We ran DFT-r2SCAN on a (118)-oriented V3W2Re2Os2Al surface (No. 139) and found that its surface energy γ is 3.4 J/m2.